DFT results

1. trigonal Ti2Nb2TaN5 in P3m1: GGA-PBEsol crystal density 8.662 g cm⁻³, mean NN distance 2.172 Å, unit cell dimension a 2.911 Å, c-axis lattice parameter 13.91 Å, average nearest-neighbor distance at the 6-coordinate Ti site 2.162 Å
2. In5N2As2Sb in R3m: PET-OMAD-S (machine-learned potential) elastic modulus C44 15.44 GPa, Poisson's ratio (Voigt–Reuss–Hill average) 0.364, vL (polycrystal) 3.756 km s⁻¹, S-wave velocity of the polycrystalline material 1.738 km s⁻¹, Debye temperature ΘD from the average sound velocity 203.1 K
3. orthorhombic Li2SiSe3 in Imm2, using the Li2GeSe3 cell parameters: r²SCAN (remark: without LO-TO splitting) highest phonon wavenumber at q = 0 (without LO–TO splitting) 476 cm^-1
4. triclinic Al5Ag in P1: MACE-MPA-0 (machine-learned potential) modulus of rigidity (Hill average) 12.20 GPa, Hill-averaged Young's modulus 34.73 GPa, Poisson's ratio (Voigt–Reuss–Hill average) 0.423, vL (polycrystal) 4.780 km s⁻¹, S-wave velocity of the polycrystalline material 1.743 km s⁻¹, Debye temperature ΘD from the average sound velocity 230.4 K
5. monoclinic Ir2SbAsSe2 in P2_1: WC orientationally averaged effective hole mass (harmonic average) 0.438 m0
6. rhombohedral CrGeS2 in R-3m, using the CrSnS2 cell parameters: MACE-MPA-0 (machine-learned potential) minimum optical phonon frequency ω_min at the Γ point (imaginary modes negative) -142.1 cm^-1
7. orthorhombic PdIrGeSi in Pmn2_1: PET-OMat-S (machine-learned potential) minimum optical phonon frequency ω_min at the Γ point (imaginary modes negative) 85.33 cm^-1
8. Mg2LaPd2 in I4/mmm: PET-OMat-S (machine-learned potential) average volume per atom 21.8 Å³/atom
9. ZnCdP4 in Pc, +1.5% shear strain between [010] and [001]: PBEsol+D3(BJ) energy difference ΔE with respect to the unstrained lattice 0.510 meV atom⁻¹, σ_shear 0.533 GPa
10. tetragonal AuKSe2 in P4/mbm, (100)-plane biaxial strain: -2%: HSE calculated electronic band gap 1.77 eV
11. SrMoF6 in P312: N12-SX largest local spin magnetic moment μ_spin 1.719 Bohr magnetons
12. trigonal GaMg2La3 in P-3m1, using the La3In2Ga cell parameters: r²SCAN average DOS within approximately ±0.2 eV of the Fermi level 0.980 states/eV per atom